DFT results

| crystal | system | method | remark | Ru 3d5/2 core-level binding energy relative to E_F (calibrated against one experimental peak) [eV] | binding energy offset of the ruthenium 3d5/2 photoemission peak from the substrate's own peak [eV] |
|---|---|---|---|---|---|
| (2×2)-O_hcp/Ru(0001) at θ_O = 0.25 | Ru atom (bonded to 7 C, and to 3 Ru of the surface) of intact adsorbed tricarbonyl(2,3-dimethylbutadiene)ruthenium, areal coverage of 0.99 per square nanometer | PBEsol ΔSCF on r2SCAN+rVV10 geometries | its lab check passed, but had no case like this; at best metastable, as a reacted form is lower; less sure for a transition metal in a compound | 280.62 | 0.63 |